At the r2SCAN meta-GGA level, a single interstitial K atom in a-Y2Si2O7 (defect charge +1, ensemble average over cells) (remark: a learned potential made the glass) shows a Bader charge of potassium (K) at the beginning of the diffusion hop of 0.85 e, a net spin moment at the start of migration of 0.0 μ_B, a K nearest-neighbor distance before migration of 2.51 Å and a network deformation energy of the glass in the initial configuration of the diffusion hop of 0.31 eV.